[r2SCAN] GaHgSbTe (R3m): E_f = -0.21 eV/atom
[rVV10] niobium rhodium sulfide (Nb₂RhS₆) (C2/m), 2D form, 1-layer slab: E_f = -0.85 eV/atom